| Formula | System | Method | Remark | Polar displacement in the film's middle as a share of the bulk's (along the bulk's direction) [%] | Polar displacement of the cations relative to the anions in the film's middle (in-plane magnitude) [Å] | Polar displacement of the cations relative to the anions in the film's middle (toward the positive face) [Å] |
|---|---|---|---|---|---|---|
| a free-standing (001) film of 6 cation layers cut from polar orthorhombic (Pca21) HfO2 | polar axis c, with 1 × (F⁻ added on the positive face and H⁺ added on the negative face) per 26 Å² cell | r2SCAN+rVV10 | not checked against measurements | 110 | 0.008 | 0.316 |
| Pca2_1 Hf0.5Zr0.5O2 (011) slab in vacuum (8 cation layers) | polar direction c, Hf/Zr/Hf/Zr plane sequence, per 37 Å² cell the positive face gains 1 F⁻ and the negative face an equal number of H⁺ | r2SCAN+rVV10 | not checked against measurements | 105 | 0.213 | 0.217 |